{"compound": "gaseous GaOI", "system": "name: iodooxogallium", "method": "G0W0@ωB97X-D3(BJ)//ωB97X-D3(BJ)", "binding energy of occupied level 1 (counted from the highest, with levels of like energy grouped) [eV]": 10.1}
{"compound": "gaseous TeO3", "system": "name: tellurium trioxide", "method": "G0W0@ωB97X-D3(BJ)//ωB97X-D3(BJ)", "binding energy of occupied level 1 (counted from the highest, with levels of like energy grouped) [eV]": 12.6}
{"compound": "gaseous SiCl3(iPr-amd)", "system": "name: trichloro(N,N'-diisopropylacetamidinato)silane", "method": "G0W0@ωB97X-D3(BJ)//ωB97X-D3(BJ)", "binding energy of occupied level 1 (counted from the highest, with levels of like energy grouped) [eV]": 9.0, "binding energy of occupied level 2 (counted from the highest, with levels of like energy grouped) [eV]": 10.3, "binding energy of occupied level 3 (counted from the highest, with levels of like energy grouped) [eV]": 10.8, "binding energy of occupied level 4 (counted from the highest, with levels of like energy grouped) [eV]": 11.1, "binding energy of occupied level 5 (counted from the highest, with levels of like energy grouped) [eV]": 11.3, "binding energy of occupied level 6 (counted from the highest, with levels of like energy grouped) [eV]": 11.7}
{"compound": "gaseous n-C5H12", "system": "name: pentane", "method": "G0W0@ωB97X-D3(BJ)//ωB97X-D3(BJ)", "binding energy of occupied level 1 (counted from the highest, with levels of like energy grouped) [eV]": 11.5, "binding energy of occupied level 2 (counted from the highest, with levels of like energy grouped) [eV]": 11.8, "binding energy of occupied level 3 (counted from the highest, with levels of like energy grouped) [eV]": 11.9, "binding energy of occupied level 4 (counted from the highest, with levels of like energy grouped) [eV]": 12.3, "binding energy of occupied level 5 (counted from the highest, with levels of like energy grouped) [eV]": 12.7, "binding energy of occupied level 6 (counted from the highest, with levels of like energy grouped) [eV]": 13.5}
{"compound": "gaseous In(SiMe3)Cl2", "system": "name: dichloro(trimethylsilyl)indium", "method": "G0W0@ωB97X-D3(BJ)//ωB97X-D3(BJ)", "binding energy of occupied level 1 (counted from the highest, with levels of like energy grouped) [eV]": 9.7}
{"compound": "gaseous Mo(CO)4(PMe3)", "system": "name: tetracarbonyl(trimethylphosphine)molybdenum", "method": "G0W0@ωB97X-D3(BJ)//ωB97X-D3(BJ)", "remark": "not checked against measurements", "binding energy of occupied level 1 (counted from the highest, with levels of like energy grouped) [eV]": 7.4, "binding energy of occupied level 2 (counted from the highest, with levels of like energy grouped) [eV]": 7.6, "binding energy of occupied level 3 (counted from the highest, with levels of like energy grouped) [eV]": 10.0, "binding energy of occupied level 4 (counted from the highest, with levels of like energy grouped) [eV]": 12.4, "binding energy of occupied level 5 (counted from the highest, with levels of like energy grouped) [eV]": 13.1, "binding energy of occupied level 6 (counted from the highest, with levels of like energy grouped) [eV]": 13.7}
{"compound": "gaseous ZnEt(NHtBu)", "system": "name: (tert-butylamido)(ethyl)zinc", "method": "G0W0@ωB97X-D3(BJ)//ωB97X-D3(BJ)", "binding energy of occupied level 1 (counted from the highest, with levels of like energy grouped) [eV]": 8.0}
{"compound": "gaseous HN3", "system": "name: hydrazoic acid", "method": "G0W0@ωB97X-D3(BJ)//ωB97X-D3(BJ)", "binding energy of occupied level 1 (counted from the highest, with levels of like energy grouped) [eV]": 10.8, "binding energy of occupied level 2 (counted from the highest, with levels of like energy grouped) [eV]": 12.3, "binding energy of occupied level 3 (counted from the highest, with levels of like energy grouped) [eV]": 16.1, "binding energy of occupied level 4 (counted from the highest, with levels of like energy grouped) [eV]": 17.7, "binding energy of occupied level 5 (counted from the highest, with levels of like energy grouped) [eV]": 17.7}
{"compound": "gaseous TaO(OH)(OtBu)2", "system": "name: bis(tert-butoxo)(hydroxo)oxotantalum", "method": "G0W0@ωB97X-D3(BJ)//ωB97X-D3(BJ)", "remark": "not checked against measurements", "binding energy of occupied level 1 (counted from the highest, with levels of like energy grouped) [eV]": 10.2, "binding energy of occupied level 2 (counted from the highest, with levels of like energy grouped) [eV]": 10.6, "binding energy of occupied level 3 (counted from the highest, with levels of like energy grouped) [eV]": 10.9, "binding energy of occupied level 4 (counted from the highest, with levels of like energy grouped) [eV]": 11.3, "binding energy of occupied level 5 (counted from the highest, with levels of like energy grouped) [eV]": 11.9, "binding energy of occupied level 6 (counted from the highest, with levels of like energy grouped) [eV]": 12.5}
{"compound": "gaseous AsH2(NEt2)", "system": "name: (diethylamino)arsine", "method": "G0W0@ωB97X-D3(BJ)//ωB97X-D3(BJ)", "binding energy of occupied level 1 (counted from the highest, with levels of like energy grouped) [eV]": 8.5, "binding energy of occupied level 2 (counted from the highest, with levels of like energy grouped) [eV]": 9.8, "binding energy of occupied level 3 (counted from the highest, with levels of like energy grouped) [eV]": 11.8, "binding energy of occupied level 4 (counted from the highest, with levels of like energy grouped) [eV]": 12.2, "binding energy of occupied level 5 (counted from the highest, with levels of like energy grouped) [eV]": 12.5, "binding energy of occupied level 6 (counted from the highest, with levels of like energy grouped) [eV]": 12.9}
{"compound": "gaseous CoCl2(PMe3)", "system": "name: dichloro(trimethylphosphine)cobalt", "method": "G0W0@ωB97X-D3(BJ)//ωB97X-D3(BJ)", "remark": "not checked against measurements", "binding energy of occupied level 1 (counted from the highest, with levels of like energy grouped) [eV]": 8.9, "binding energy of occupied level 2 (counted from the highest, with levels of like energy grouped) [eV]": 9.4, "binding energy of occupied level 3 (counted from the highest, with levels of like energy grouped) [eV]": 10.0, "binding energy of occupied level 4 (counted from the highest, with levels of like energy grouped) [eV]": 10.2, "binding energy of occupied level 5 (counted from the highest, with levels of like energy grouped) [eV]": 10.3, "binding energy of occupied level 6 (counted from the highest, with levels of like energy grouped) [eV]": 10.6}
{"compound": "gaseous Rh(EtCp)(cod)", "system": "name: (1,5-cyclooctadiene)(ethylcyclopentadienyl)rhodium", "method": "G0W0@ωB97X-D3(BJ)//ωB97X-D3(BJ)", "remark": "not checked against measurements", "binding energy of occupied level 1 (counted from the highest, with levels of like energy grouped) [eV]": 6.9, "binding energy of occupied level 2 (counted from the highest, with levels of like energy grouped) [eV]": 7.7, "binding energy of occupied level 3 (counted from the highest, with levels of like energy grouped) [eV]": 8.2, "binding energy of occupied level 4 (counted from the highest, with levels of like energy grouped) [eV]": 8.5, "binding energy of occupied level 5 (counted from the highest, with levels of like energy grouped) [eV]": 8.6, "binding energy of occupied level 6 (counted from the highest, with levels of like energy grouped) [eV]": 9.3}
{"compound": "gaseous TaF", "system": "name: tantalum monofluoride", "method": "G0W0@ωB97X-D3(BJ)//ωB97X-D3(BJ)", "remark": "not checked against measurements", "binding energy of occupied level 1 (counted from the highest, with levels of like energy grouped) [eV]": 7.2, "binding energy of occupied level 2 (counted from the highest, with levels of like energy grouped) [eV]": 7.8, "binding energy of occupied level 3 (counted from the highest, with levels of like energy grouped) [eV]": 8.5, "binding energy of occupied level 4 (counted from the highest, with levels of like energy grouped) [eV]": 16.0, "binding energy of occupied level 5 (counted from the highest, with levels of like energy grouped) [eV]": 16.8, "binding energy of occupied level 6 (counted from the highest, with levels of like energy grouped) [eV]": 36.5}
{"compound": "gaseous BMe(OH)", "system": "name: hydroxo(methyl)boron", "method": "G0W0@ωB97X-D3(BJ)//ωB97X-D3(BJ)", "remark": "not checked against measurements", "binding energy of occupied level 1 (counted from the highest, with levels of like energy grouped) [eV]": 7.9, "binding energy of occupied level 2 (counted from the highest, with levels of like energy grouped) [eV]": 13.2, "binding energy of occupied level 3 (counted from the highest, with levels of like energy grouped) [eV]": 13.5, "binding energy of occupied level 4 (counted from the highest, with levels of like energy grouped) [eV]": 13.6, "binding energy of occupied level 5 (counted from the highest, with levels of like energy grouped) [eV]": 14.3, "binding energy of occupied level 6 (counted from the highest, with levels of like energy grouped) [eV]": 14.6}
{"compound": "gaseous Fe(iPr-amd)", "system": "name: (N,N'-diisopropylacetamidinato)iron", "method": "G0W0@ωB97X-D3(BJ)//ωB97X-D3(BJ)", "remark": "not checked against measurements; a ground state's spin is unsure", "binding energy of occupied level 1 (counted from the highest, with levels of like energy grouped) [eV]": 6.2, "binding energy of occupied level 2 (counted from the highest, with levels of like energy grouped) [eV]": 7.8, "binding energy of occupied level 3 (counted from the highest, with levels of like energy grouped) [eV]": 8.2, "binding energy of occupied level 4 (counted from the highest, with levels of like energy grouped) [eV]": 9.6, "binding energy of occupied level 5 (counted from the highest, with levels of like energy grouped) [eV]": 10.4, "binding energy of occupied level 6 (counted from the highest, with levels of like energy grouped) [eV]": 10.5}
{"compound": "gaseous OsO3F", "system": "name: fluorotrioxoosmium", "method": "G0W0@ωB97X-D3(BJ)//ωB97X-D3(BJ)", "remark": "not checked against measurements", "binding energy of occupied level 1 (counted from the highest, with levels of like energy grouped) [eV]": 10.0, "binding energy of occupied level 2 (counted from the highest, with levels of like energy grouped) [eV]": 12.5, "binding energy of occupied level 3 (counted from the highest, with levels of like energy grouped) [eV]": 12.9, "binding energy of occupied level 4 (counted from the highest, with levels of like energy grouped) [eV]": 13.4, "binding energy of occupied level 5 (counted from the highest, with levels of like energy grouped) [eV]": 13.7, "binding energy of occupied level 6 (counted from the highest, with levels of like energy grouped) [eV]": 14.2}
{"compound": "gaseous AlCl(NCO)", "system": "name: chloro(isocyanato)aluminium", "method": "G0W0@ωB97X-D3(BJ)//ωB97X-D3(BJ)", "remark": "not checked against measurements", "binding energy of occupied level 1 (counted from the highest, with levels of like energy grouped) [eV]": 9.1, "binding energy of occupied level 2 (counted from the highest, with levels of like energy grouped) [eV]": 11.6, "binding energy of occupied level 3 (counted from the highest, with levels of like energy grouped) [eV]": 12.5, "binding energy of occupied level 4 (counted from the highest, with levels of like energy grouped) [eV]": 14.0, "binding energy of occupied level 5 (counted from the highest, with levels of like energy grouped) [eV]": 14.4, "binding energy of occupied level 6 (counted from the highest, with levels of like energy grouped) [eV]": 16.1}
{"compound": "gaseous AlMe2(hfac)", "system": "name: (hexafluoroacetylacetonato)dimethylaluminium", "method": "G0W0@ωB97X-D3(BJ)//ωB97X-D3(BJ)", "binding energy of occupied level 1 (counted from the highest, with levels of like energy grouped) [eV]": 9.9}
{"compound": "gaseous FeBr", "system": "name: iron monobromide", "method": "G0W0@ωB97X-D3(BJ)//ωB97X-D3(BJ)", "remark": "not checked against measurements; a ground state's spin is unsure", "binding energy of occupied level 1 (counted from the highest, with levels of like energy grouped) [eV]": 8.0, "binding energy of occupied level 2 (counted from the highest, with levels of like energy grouped) [eV]": 10.4, "binding energy of occupied level 3 (counted from the highest, with levels of like energy grouped) [eV]": 10.5, "binding energy of occupied level 4 (counted from the highest, with levels of like energy grouped) [eV]": 10.5, "binding energy of occupied level 5 (counted from the highest, with levels of like energy grouped) [eV]": 11.8, "binding energy of occupied level 6 (counted from the highest, with levels of like energy grouped) [eV]": 11.9}
{"compound": "gaseous HfF3(NH3)", "system": "name: amminetrifluorohafnium", "method": "G0W0@ωB97X-D3(BJ)//ωB97X-D3(BJ)", "remark": "not checked against measurements", "binding energy of occupied level 1 (counted from the highest, with levels of like energy grouped) [eV]": 6.8, "binding energy of occupied level 2 (counted from the highest, with levels of like energy grouped) [eV]": 13.4, "binding energy of occupied level 3 (counted from the highest, with levels of like energy grouped) [eV]": 14.0, "binding energy of occupied level 4 (counted from the highest, with levels of like energy grouped) [eV]": 14.4, "binding energy of occupied level 5 (counted from the highest, with levels of like energy grouped) [eV]": 15.0, "binding energy of occupied level 6 (counted from the highest, with levels of like energy grouped) [eV]": 15.4}
{"compound": "gaseous Sn(O)Me", "system": "name: methyloxotin", "method": "G0W0@ωB97X-D3(BJ)//ωB97X-D3(BJ)", "remark": "not checked against measurements", "binding energy of occupied level 1 (counted from the highest, with levels of like energy grouped) [eV]": 9.1, "binding energy of occupied level 2 (counted from the highest, with levels of like energy grouped) [eV]": 10.5, "binding energy of occupied level 3 (counted from the highest, with levels of like energy grouped) [eV]": 10.8, "binding energy of occupied level 4 (counted from the highest, with levels of like energy grouped) [eV]": 11.3, "binding energy of occupied level 5 (counted from the highest, with levels of like energy grouped) [eV]": 11.4, "binding energy of occupied level 6 (counted from the highest, with levels of like energy grouped) [eV]": 12.8}
{"compound": "gaseous SiCl2I2", "system": "name: dichlorodiiodosilane", "method": "G0W0@ωB97X-D3(BJ)//ωB97X-D3(BJ)", "binding energy of occupied level 1 (counted from the highest, with levels of like energy grouped) [eV]": 10.0, "binding energy of occupied level 2 (counted from the highest, with levels of like energy grouped) [eV]": 10.2, "binding energy of occupied level 3 (counted from the highest, with levels of like energy grouped) [eV]": 10.5, "binding energy of occupied level 4 (counted from the highest, with levels of like energy grouped) [eV]": 10.8, "binding energy of occupied level 5 (counted from the highest, with levels of like energy grouped) [eV]": 11.5, "binding energy of occupied level 6 (counted from the highest, with levels of like energy grouped) [eV]": 12.3}
{"compound": "gaseous Mo(PF3)5", "system": "name: pentakis(trifluorophosphine)molybdenum", "method": "G0W0@ωB97X-D3(BJ)//ωB97X-D3(BJ)", "remark": "not checked against measurements", "binding energy of occupied level 1 (counted from the highest, with levels of like energy grouped) [eV]": 9.0, "binding energy of occupied level 2 (counted from the highest, with levels of like energy grouped) [eV]": 9.2, "binding energy of occupied level 3 (counted from the highest, with levels of like energy grouped) [eV]": 12.3, "binding energy of occupied level 4 (counted from the highest, with levels of like energy grouped) [eV]": 13.0, "binding energy of occupied level 5 (counted from the highest, with levels of like energy grouped) [eV]": 13.6, "binding energy of occupied level 6 (counted from the highest, with levels of like energy grouped) [eV]": 14.6}
{"compound": "gaseous ReO3F", "system": "name: fluorotrioxorhenium", "method": "G0W0@ωB97X-D3(BJ)//ωB97X-D3(BJ)", "remark": "not checked against measurements", "binding energy of occupied level 1 (counted from the highest, with levels of like energy grouped) [eV]": 12.6, "binding energy of occupied level 2 (counted from the highest, with levels of like energy grouped) [eV]": 13.0, "binding energy of occupied level 3 (counted from the highest, with levels of like energy grouped) [eV]": 13.6, "binding energy of occupied level 4 (counted from the highest, with levels of like energy grouped) [eV]": 15.0, "binding energy of occupied level 5 (counted from the highest, with levels of like energy grouped) [eV]": 15.4, "binding energy of occupied level 6 (counted from the highest, with levels of like energy grouped) [eV]": 16.6}